Simulation summary

Calculations on scheelite-type hafnium silicate (I4₁/a) with HSE06 yield a calculated direct band gap of 6.89 eV.